Calculated properties

We ran r2SCAN on Cd3SbCl3 (space group Pm, No. 6) and found that its Cl-site bond distance averaged over the first neighbor shell is 2.661 Å.
When C6H6ClNO (space group P21, No. 4) is calculated with rVV10, the Cl-site bond distance averaged over the first neighbor shell is 1.751 Å.
We ran HSE06+D3 on SbAlCl6 (space group C2/m) and found that its Cl-site bond distance averaged over the first neighbor shell is 2.209 Å.
We ran r2SCAN+D3(BJ) on C3H3ClN2O3 (space group P21/m, No. 11) and found that its Cl-site bond distance averaged over the first neighbor shell is 1.678 Å.
We ran r2SCAN on BaPbHgO2Cl2 (space group Cm) and found that its Cl-site bond distance averaged over the first neighbor shell is 3.599 Å.
When Sr2SnCl8 (space group C2/m, No. 12) is calculated with r2SCAN, the Cl-site bond distance averaged over the first neighbor shell is 2.706 Å.